DFT results

Calculations on the gas-phase dissociative ionization e⁻ + PCl2(OSiMe3) → PCl(OSiMe3)⁺ + Cl + 2 e⁻ with r2SCAN-D4//ωB97X-D3(BJ) (remark: not checked against measurements) yield a thermochemical threshold energy at 0 K of 10.67 eV. Calculations on Al–Cl bond cleavage in adsorbed AlCl on Mo(321), leaving Al* and Cl* with RPBE//rev-vdW-DF2 (remark: this method puts whole depositions too far uphill) yield a reaction energy (each species adsorbed separately) of -0.51 eV. Calculations on the bond scission of adsorbed CH3O that gives CH3* and O* on platinum (111) with harmonic transition-state theory on RPBE//rev-vdW-DF2 yield a log10 of the forward rate constant in s⁻¹ (200 °C) of -1.5, a log10 of the forward rate constant in s⁻¹ (300 °C) of 1.1, a log10 of the forward rate constant in s⁻¹ (400 °C) of 2.9 and a log10 of the backward rate constant in s⁻¹ (300 °C, per site at unit coverages) of -2.8. With transition-state theory on r2SCAN+rVV10, we obtain for the reaction C2H5O* → C2H5* + O* at a full inhibitor layer of ethanol (bound by EtOH → C2H5O* + ½ H2; 5.7 per nm²) on bare Ru(0001) slab (cell footprint 1.57 nm²) (remark: this method missed its lab check on layers' densities and losses; the reference surface relaxed to a lower form; with estimated vibrations) a log10 of the prefactor of the forward reaction in s⁻¹ (250 °C) of 13.0 and a log10 of the rate constant of the forward reaction in s⁻¹ (250 °C) of -0.4.